| Crystal | Case | Functional | Remark | Shortest distance from the molecule's Hf to an inhibitor's H [Å] | Height of the precursor's Hf above the undisturbed layer's top heavy atom [Å] | Net Bader charge of the adsorbed molecule [e] |
|---|---|---|---|---|---|---|
| amorphous HfO2 with 6.7 OH per nm² | tetraisopropoxohafnium adsorbed on a full inhibitor layer of bis(dimethylamino)dimethylsilane (bound by SiMe2(NMe2)2 + H* → SiC4H12N* + C2H7N; 1.7 per nm²), 1.19 nm² cell | r2SCAN+rVV10 | crowded by its periodic images; one patch of a glass that a learned potential made | 3.14 | 1.0 | -0.01 |